First-principles data

[hybrid DFT (HSE06)] FeB-type TiB, point defect Br_B, sublattice concentration 1/16: ΔE_sub = 4.0 eV